compound; space group; method; remark; formation energy referenced to the P21/m phases of AgAuS and AgAuSe [meV per atom]
Ag4Au4Se3S; Cm; DFT (LDA); doubtful: it includes the strain energy of another functional's geometry; 4.472